Calculated properties

MgPbSeTe (No. 160) / PBE / me* 0.23 m_e
Hf3Fe3PbGe2 (P-62m) / PBEsol / atomic volume 15.8 Å3/atom